r²SCAN+rVV10 run on InTa3Se6 (P-62m) finished: volume per atom = 24.9 Å^3/atom
r²SCAN+rVV10 run on Y9Bi5O5 (P4/n) finished: volume per atom = 23.1 Å^3/atom
r²SCAN+rVV10 run on Ge3Nb8SiTe16 (P-1) finished: volume per atom = 26.4 Å^3/atom
r²SCAN+rVV10 run on K6Ga13Ge13As8 (F-43m) finished: volume per atom = 23.3 Å^3/atom